{"formula": "a-HfO2 surface (6.7 OH·nm⁻²) after conversion of Mo(CO)6 to Mo(CO)5* with CO evolution", "case": "reaction Mo(CO)5* + H2 → Mo(CO)4(H2)* + CO, 1.19 nm² cell, gas at 10 Pa", "xc": "transition-state theory on optB88-vdW//r²SCAN+rVV10", "remark": "not checked against measurements; one patch of a glass that a learned potential made; the ligand could probably leave far faster unaided", "activation energy of the reaction from the adsorbed state, from the local Arrhenius slope at 250 °C [eV]": 1.20, "lg(k/s⁻¹) for the reaction starting from the adsorbed state, 250 °C": 3.9, "log10 of the rate constant of the reverse reaction in s⁻¹ at 250 °C": 12.0, "log10 γ (γ = reaction probability per collision) at 250 °C": -9.9}